Within r2SCAN+rVV10, strontium tin arsenide (Sr3Sn2As4) (P21/c, monoclinic) (remark: without LO-TO splitting) is found to have a top zone-centre optical mode of 234 cm-1.